{"compound": "Na2LiAs", "space_group": "#194", "method": "vdW-DF3-opt1", "volume [Å³/atom]": 21}
{"compound": "Hf2Pt3", "space_group": "#139", "method": "HSE06", "density of states within about 0.2 eV of the Fermi level [states/eV per atom]": 0.355}
{"compound": "Ba3Cd3SbAs2H3", "space_group": "#146", "method": "PBEsol", "bulk modulus [GPa]": 44}
{"compound": "Hg4Zn4Se3S5", "space_group": "#1", "method": "MACE-MPA-0 (machine-learned potential)", "transverse speed of sound in a polycrystal [km/s]": 1.771, "elastic Debye temperature [K]": 203.4}
{"compound": "Be2Mg2STe3", "space_group": "#25", "method": "HISS", "lowest optical phonon at the zone centre (negative if imaginary) [cm⁻¹]": 42.66}
{"compound": "LaNbO4", "space_group": "C2/m", "method": "PBEsol", "formation energy [eV/atom]": -3.1}
{"compound": "ZrSe", "space_group": "#129", "method": "r2SCAN", "density of states within about 0.4 eV of the Fermi level [states/eV per atom]": 0.559, "highest zone-centre vibration of the computed cell [cm⁻¹]": 233.1}
{"compound": "Pt6SiGe", "space_group": "I-42m", "method": "HSE06", "volume [Å³/atom]": 15}
{"compound": "Au6Zn2Cu", "space_group": "P-1", "method": "PET-MAD-S 1.6 (machine-learned potential)", "remark": "doubtful", "elastic Debye temperature [K]": 151.0}
{"compound": "Au2N2C2SO", "space_group": "Pm", "system": "+3% biaxial strain in the (001) plane, other dimensions held", "method": "rVV10", "remark": "without LO-TO splitting", "highest zone-center phonon [cm-1]": 2161}
{"compound": "Ag4SiGeSe6", "space_group": "#8", "method": "PET-OMat-S (machine-learned potential)", "bulk modulus [GPa]": 46}
{"compound": "PtPdSi", "space_group": "#216", "method": "MACE-MPA-0 (machine-learned potential)", "longitudinal speed of sound in a polycrystal [km/s]": 4.442, "transverse speed of sound in a polycrystal [km/s]": 2.045, "elastic Debye temperature [K]": 274.4}